compound & space group & method & result \\
\hline
orthorhombic Rb2CoSe2 & Ibam & r2SCAN+rVV10 & number of 4p electrons per rubidium atom in filled states 6.0; centroid of the occupied Rb 4p PDOS (E_VBM = 0) -11.30 eV; number of 3d electrons per cobalt atom in filled states 7.5; centroid of the occupied Co 3d PDOS (E_VBM = 0) -2.19 eV; number of 4p electrons per selenium atom in filled states 5.2; centroid of the occupied Se 4p PDOS (E_VBM = 0) -2.06 eV \\
rhombohedral ordered Nb3In0.5Ga0.5 & R-3 & DFT-r2SCAN & number of 4s electrons per gallium atom in filled states 1.1; centre of gravity of the occupied Ga 4s states with respect to the Fermi energy -6.96 eV; number of 4p electrons per gallium atom in filled states 2.3; centre of gravity of the occupied Ga 4p states with respect to the Fermi energy -2.65 eV \\
monoclinic MgMn2AsO4 & C2/c & r2SCAN+U & number of 2p electrons per oxygen atom in filled states 5.2; centre of gravity of the occupied O 2p states with respect to the Fermi energy -5.14 eV \\
rhombohedral AgMgF3 & R-3 & DFT-r2SCAN & number of 4d electrons per silver atom in filled states 10; centroid of the occupied Ag 4d PDOS (E_VBM = 0) -0.73 eV; number of 2p electrons per fluorine atom in filled states 5.8; centroid of the occupied F 2p PDOS (E_VBM = 0) -3.71 eV \\
La2AuSn8 & P4/mmm & DFT-r2SCAN & number of 5d electrons per lanthanum atom in filled states 2.3; centre of gravity of the occupied La 5d states with respect to the Fermi energy -2.90 eV; number of 4f electrons per lanthanum atom in filled states 0.2; centre of gravity of the occupied La 4f states with respect to the Fermi energy -1.30 eV; number of 5d electrons per gold atom in filled states 9.6; centre of gravity of the occupied Au 5d states with respect to the Fermi energy -5.35 eV \\
monoclinic SnBF4 & P21/c & DFT-r2SCAN & number of 2p electrons per fluorine atom in filled states 5.5; centre of gravity of the occupied F 2p states with respect to the Fermi energy -6.19 eV \\
rhombohedral CsEr6CI12 & R-3 & r2SCAN+rVV10 & number of 5p electrons per cesium atom in filled states 6.0; centroid of the occupied Cs 5p PDOS (E_VBM = 0) -9.66 eV; number of 5d electrons per erbium atom in filled states 2.1; number of 2p electrons per carbon atom in filled states 3.3; centroid of the occupied C 2p PDOS (E_VBM = 0) -2.55 eV; number of 5p electrons per iodine atom in filled states 5.3 \\
δ-ammonium bromide & - & r2SCAN+rVV10 & number of 2p electrons per nitrogen atom in filled states 4.2; centroid of the occupied N 2p PDOS (E_VBM = 0) -7.80 eV; number of 1s electrons per hydrogen atom in filled states 0.5; centroid of the occupied H 1s PDOS (E_VBM = 0) -7.80 eV; number of 4p electrons per bromine atom in filled states 5.7; centroid of the occupied Br 4p PDOS (E_VBM = 0) -0.78 eV \\
CoIrZnGa & F-43m & DFT-r2SCAN & number of 4s electrons per gallium atom in filled states 1.2; centre of gravity of the occupied Ga 4s states with respect to the Fermi energy -7.85 eV; number of 4p electrons per gallium atom in filled states 2.7; centre of gravity of the occupied Ga 4p states with respect to the Fermi energy -4.48 eV \\
monoclinic CsZnInI4 & P21/m & r2SCAN+rVV10 & number of 5p electrons per cesium atom in filled states 6.0; centroid of the occupied Cs 5p PDOS (E_VBM = 0) -8.13 eV; number of 3d electrons per zinc atom in filled states 10; centroid of the occupied Zn 3d PDOS (E_VBM = 0) -6.69 eV; number of 5s electrons per indium atom in filled states 2.0; centroid of the occupied In 5s PDOS (E_VBM = 0) -2.71 eV \\
monoclinic MnPaP2N6 & C2/c & DFT-r2SCAN & number of 3p electrons per phosphorus atom in filled states 1.3; centroid of the occupied P 3p PDOS (E_VBM = 0) -7.34 eV; number of 2p electrons per nitrogen atom in filled states 4.2; centroid of the occupied N 2p PDOS (E_VBM = 0) -4.34 eV \\
Pt4AuZn10 & R-3m & DFT-r2SCAN & number of 5d electrons per platinum atom in filled states 9.5; centre of gravity of the occupied Pt 5d states with respect to the Fermi energy -3.35 eV; number of 5d electrons per gold atom in filled states 9.8; centre of gravity of the occupied Au 5d states with respect to the Fermi energy -5.26 eV; number of 3d electrons per zinc atom in filled states 10; centre of gravity of the occupied Zn 3d states with respect to the Fermi energy -7.26 eV \\
hexagonal C6H9N3S3 & P63/m & r2SCAN+rVV10 & number of 3p electrons per sulfur atom in filled states 3.8; centroid of the occupied S 3p PDOS (E_VBM = 0) -2.60 eV \\
rhombohedral Am6ZrO12 & R-3 & DFT-r2SCAN & number of 6d electrons per americium atom in filled states 1.2; centre of gravity of the occupied Am 6d states with respect to the Fermi energy -4.51 eV; number of 5f electrons per americium atom in filled states 6.1; centre of gravity of the occupied Am 5f states with respect to the Fermi energy -1.14 eV; number of 4d electrons per zirconium atom in filled states 1.7; centre of gravity of the occupied Zr 4d states with respect to the Fermi energy -4.73 eV \\
monoclinic Y2CoCu & P21/m & DFT-r2SCAN & number of 4d electrons per yttrium atom in filled states 2.1; centre of gravity of the occupied Y 4d states with respect to the Fermi energy -1.81 eV; number of 3d electrons per cobalt atom in filled states 7.9; centre of gravity of the occupied Co 3d states with respect to the Fermi energy -1.89 eV; number of 3d electrons per copper atom in filled states 9.7; centre of gravity of the occupied Cu 3d states with respect to the Fermi energy -3.46 eV \\
La3Y2Sb3 & P63/mcm & r2SCAN+rVV10 & number of 5d electrons per lanthanum atom in filled states 2.2; centre of gravity of the occupied La 5d states with respect to the Fermi energy -1.71 eV; number of 4f electrons per lanthanum atom in filled states 0.1; centre of gravity of the occupied La 4f states with respect to the Fermi energy -1.69 eV; number of 4d electrons per yttrium atom in filled states 2.1; centre of gravity of the occupied Y 4d states with respect to the Fermi energy -1.83 eV \\